First-principles data

GGA-PBEsol gives KNa2Au3C6 (C2/m) a polycrystalline P-wave velocity of 3.784 km s⁻¹, a polycrystalline shear wave velocity of 2.051 km s⁻¹ and a Debye temperature derived from elastic moduli of 251.6 K.
GGA-PBEsol predicts that Ni3Pd2Pt2Fe (P2/m) has a polycrystalline P-wave velocity of 5.166 km s⁻¹, a polycrystalline shear wave velocity of 2.690 km s⁻¹ and a Debye temperature derived from elastic moduli of 381.2 K.
MACE-MPA-0 (machine-learned potential) predicts that NiAuSb (F-43m) has a polycrystalline P-wave velocity of 3.236 km s⁻¹, a polycrystalline shear wave velocity of 1.094 km s⁻¹ and a Debye temperature derived from elastic moduli of 139.1 K.
r²SCAN gives ordered KLi2Sb0.5As0.5 (Pmm2) a polycrystalline P-wave velocity of 3.854 km s⁻¹, a polycrystalline shear wave velocity of 2.276 km s⁻¹ and a Debye temperature derived from elastic moduli of 255.2 K.
MACE-MPA-0 (machine-learned potential) predicts that Sc6Mg2O (Fm-3m) has a polycrystalline P-wave velocity of 6.215 km s⁻¹, a polycrystalline shear wave velocity of 3.279 km s⁻¹ and a Debye temperature derived from elastic moduli of 394.9 K.
MACE-MPA-0 (machine-learned potential) gives inverse Heusler AlFeMn2 a polycrystalline P-wave velocity of 5.643 km s⁻¹, a polycrystalline shear wave velocity of 3.111 km s⁻¹ and a Debye temperature derived from elastic moduli of 451.9 K.
PET-OMat-S (machine-learned potential) gives TaAu3Se4 (P-43m) a polycrystalline P-wave velocity of 2.409 km s⁻¹, a polycrystalline shear wave velocity of 1.254 km s⁻¹ and a Debye temperature derived from elastic moduli of 134.6 K.
GGA-PBEsol predicts that RhIr2Cr (I4/mmm) has a polycrystalline P-wave velocity of 5.939 km s⁻¹, a polycrystalline shear wave velocity of 3.477 km s⁻¹ and a Debye temperature derived from elastic moduli of 484.5 K.
GGA-PBEsol predicts that InAu5PdSb (Amm2) has a polycrystalline P-wave velocity of 3.288 km s⁻¹, a polycrystalline shear wave velocity of 1.132 km s⁻¹ and a Debye temperature derived from elastic moduli of 146.4 K.
GGA-PBEsol gives In5AlP2As3Sb (Pm) a polycrystalline P-wave velocity of 4.332 km s⁻¹, a polycrystalline shear wave velocity of 2.358 km s⁻¹ and a Debye temperature derived from elastic moduli of 260.3 K.
PET-OMat-S+D3(BJ) (machine-learned potential) gives Rb3RhH6 (Fm-3m) a polycrystalline P-wave velocity of 3.578 km s⁻¹, a polycrystalline shear wave velocity of 2.095 km s⁻¹ and a Debye temperature derived from elastic moduli of 274.1 K.
GGA-PBEsol gives In2V3Ti (Amm2) a polycrystalline P-wave velocity of 5.676 km s⁻¹, a polycrystalline shear wave velocity of 3.202 km s⁻¹ and a Debye temperature derived from elastic moduli of 420.1 K.